Simulation summary

## YFeNi4 (P-6m2, hexagonal)
PBEsol results
lattice constant a: 4.864 angstrom
unit-cell edge length c: 3.882 angstrom
density: 7.922 g/cm3
mean NN distance: 2.464 angstrom
mean interatomic distance between nickel and its 6 nearest neighbouring atoms: 2.403 angstrom

## TaNbCo6 (P4/mmm), Mo substituting for Ta, 1 in 4
PBEsol results
lattice constant a: 5.061 angstrom
unit-cell edge length c: 3.580 angstrom
doped-site bond distance d_avg, averaged over the 12 nearest neighbours: 2.501 angstrom
ΔV_atom/V_atom: -0.518 %

## InGaN2 (P3m1)
PBEsol results
lattice constant a: 3.357 angstrom
unit-cell edge length c: 5.503 angstrom
density: 6.574 g/cm3
mean NN distance: 1.995 angstrom
mean interatomic distance between gallium and its 4 nearest neighbouring atoms: 1.999 angstrom

## PbTi3O8 (Cmmm, orthorhombic), substitutional Sc on the Pb site, 1 in 4
PBEsol results
lattice constant a: 6.599 angstrom
lattice parameter b: 6.623 angstrom
unit-cell edge length c: 6.102 angstrom
doped-site bond distance d_avg, averaged over the 6 nearest neighbours: 2.090 angstrom
ΔV_atom/V_atom: -0.890 %